DFT results

## Pb2LaNbO6 in No. 225
optB88-vdW results
effective mass of electrons: 0.29 m0

## HfZrO4 in P-4m2
rev-vdW-DF2 results
effective mass of electrons: 0.89 m0

## BaSnHf2O6 in No. 25
DFT (PBEsol) results
effective mass of electrons: 0.88 m0

## Pb5SeTe4 in No. 166
DFT (PBEsol) results
remark: doubtful
effective mass of electrons: 0.12 m0

## cubic barium titanate in No. 221, -3.6% uniaxial strain along [110]
DFT (PBEsol) results
effective mass of electrons: 0.55 m0
lab value: BaTiO3 (P4mm): electron mass = 6.5 m_e (n-type)

## sodium tungstate in No. 227
DFT (LDA) results
effective mass of electrons: 0.53 m0

## zirconium titanate in No. 11, at 5 GPa
DFT (PBEsol) results
effective mass of electrons: 1.05 m0

## SnPbGeSi3N8 in No. 6, +2% biaxial strain in the (001) plane
DFT (PBE) results
effective mass of electrons: 0.32 m0

## CaSrTi2O6 in Pmm2
DFT (PBE) results
effective mass of electrons: 0.67 m0

## GeSiO4 in No. 82
PW91 results
effective mass of electrons: 0.58 m0

## Mo2SSe3 in No. 31, -2.4% biaxial strain in the (001) plane, other dimensions held
GFN1-xTB (tight binding) results
remark: doubtful: it relaxed to a cell whose proportions differ from the given one's by over 8%
effective mass of electrons: 0.86 m0

## MgZn3O4 in No. 25, -1.6% uniaxial strain along [100]
DFT (PBE) results
effective mass of electrons: 0.20 m0